We ran HSE06 hybrid DFT on substitutional vanadium on the Zn site in B4 ZnO (net spin 0 μB at charge +3 and 1 μB at charge +2) and found that its configuration coordinate displacement ΔQ for the +3/+2 transition is 2.25 amu^½ Å and its ΔR_max between charge states +3 and +2 is 0.10 Å.

We ran RPBE//rev-vdW-DF2 on the reaction AlH(EtCp)* → AlH* + (EtCp)* on Al-terminated NiAl(100) (remark: this method puts whole depositions too far uphill; an adsorbate's ring lies on the surface, and has nearly left its metal) and found that its reaction energy at infinite separation of the adsorbed species is -1.11 eV.

When an F atom (bonded to C; one of 6 alike) of intact adsorbed hexafluoroacetylacetone (enol) on pristine GaN (101̄0) facet (coverage 1.01 per nm²) is calculated with HSE06 ΔSCF on r2SCAN+rVV10 geometries (remark: its lab check passed, but had no case like this; at best metastable, as a reacted form is lower), the F 1s binding energy (referenced to the vacuum level of the adsorbate-free surface, calibrated to one measured line) is 692.80 eV.

When a SrZrO₃-based perovskite alloy with 1 Al on the Zr sublattice and 1 F on the O sublattice per 8 formula units (lowest arrangement found, stress-free, space group P1) is calculated with r2SCAN+rVV10 (remark: not checked against measurements), the CN_eff(Zr) is 5.9, the greatest distance of any Zr atom from its ideal site is 0.16 Å, the avg. bond distance for Al is 1.948 Å, the shortest nearest-neighbour bond length at Al sites is 1.874 Å, the CN_eff(Al) is 5.8 and the greatest distance of any Al atom from its ideal site is 0.10 Å.

We ran one-shot HSE06 on r2SCAN+rVV10 orbitals and geometries on a free-standing (101) film of 4 cation layers cut from polar orthorhombic (Pca21) Hf0.5Zr0.5O2 (polar axis c, Hf and Zr in alternate planes, with 3 H2O taken up on each face and 1 × (H⁺ taken off on the positive face and H⁺ added on the negative face) per 37 Å² cell) (remark: not checked against measurements; the bare film is only metastable) and found that its E_ads(H₂O) per cell vs. the bare slab (negative = favourable) is -7.957 eV.

When N_O near the a-SiO₂/a-InGaZnO₄ interface (2.5 Å into the amorphous InGaZnO4 from interface 1, at a site bonded to 1 Ga + 1 In + 1 Zn) is calculated with HSE06 hybrid DFT (remark: one site in one model; this method missed its lab check), the isotropic N-14 hyperfine coupling constant of the atom with the largest spin density, charge state 0 is 29.5 MHz.

We ran PBEsol ΔSCF on r2SCAN geometries on the Mg_Al–Ge_Al pair in w-AlN (charge 0, atom: Ge with 4 N at 1.83 to 1.89 Å, part of the defect) (remark: such values missed their lab check) and found that its Ge 2p core-level shift with respect to Ge_Al in the +1 charge state is -0.58 eV.

We ran HSE06 on r2SCAN+rVV10 geometries on HfO₂, tetragonal, S.G. P42/nmc, N on 3.12% of anion sites, compensating O vacancies on 1.56% of O sites (clamped to the polar phase's (001) plane at -2% biaxial strain, in its own lowest orientation, Hf32O61N2 cell) (remark: not checked against measurements; the tetragonal cell is distorted, and is tetragonal only on average) and found that its theoretical band gap Eg (counting any defect levels) is 5.17 eV.